At the r²SCAN level, LaAg2Sn2 (C2/m, monoclinic) shows an electrons per atom (filled shells, Sn 5s) of 1.5, a band centre from the Fermi level (filled shells, Sn 5s) of -7.50 eV, an electrons per atom (filled shells, Sn 5p) of 3.0 and a band centre from the Fermi level (filled shells, Sn 5p) of -2.60 eV.